First-principles data

Within GGA-PBEsol, AlGa$_{2}$N$_{3}$ [#119] is found to have a frequency of the lowest Γ-point optical mode (negative values denote imaginary frequencies) of 172.8 1/cm, an average electronic part of the relative permittivity of 5.404, a n$_{∞}$ (orientational average) of 2.325 and a linear birefringence (e-ray index minus o-ray index) of -0.008.